formula, symmetry, system, functional, remark, cell volume per atom [A^3/atom]
Au6 Ni1 Ta1, #123, -, PET-OMat-S (machine-learned potential), -, 17.1
Co7 Ni2 Rh1, #156, -, r2SCAN, -, 11.1
C14H12N2S4, #2, -, rVV10, -, 11.0
Cd1 K1 S4 Tl1 Zr1, #23, -, PBEsol, -, 24.5
B4 U1 W1, #65, (001) in-plane biaxial strain of +3%, HSE06, doubtful, 11.0
C14H16As2S6, #2, at a pressure of 4 GPa, rVV10, -, 10.1
N2 Sc3 Sn2 Ti1, #156, -, HSE06, -, 16.1
Co1 Mn3 Si2 V2, #160, -, SG4, -, 10.9
I2Br, C2, -0.5% uniaxial strain along [100], HSE06+D3, doubtful: it relaxed to a cell whose proportions differ from the given one's by over 8%, 45.4
Bi3 Sb2 Sc1 Te9, #156, -, r2SCAN+D3(BJ), -, 33.4
Mg2Sn4CN, P-3m1, -, PET-OMAD-S (machine-learned potential), -, 19.1
Ca1 La2 Mg1 O5, #71, -, rSCAN, -, 14.7